First-principles data

With r2SCAN meta-GGA, we obtain for Mg at the coherent interface of Ir(111) with Ru(0001) (one solute atom per 0.77 nm², matched at 1:1 surface cells, rotated by 0°, Ru strained by 0.5% and 0.5%) (remark: not checked against measurements; an idealized interface, with no sites tried inside the Ru; the conductor would break within itself first) a ΔE<sub>seg</sub> (free surface) for a solute moving from a bulk Ir substitutional site onto the Ir fracture surface, negative if bound of -0.71 eV.